Calculated properties

According to MS-PBEl, Mn₂ZrAs₂ (space group I4/mmm, #139) has a density of states within about 0.2 eV of the Fermi level of 0.640 states/eV per atom, a spin polarisation near the Fermi level of 7.89 % and a largest spin moment on one atom of 2.941 μB.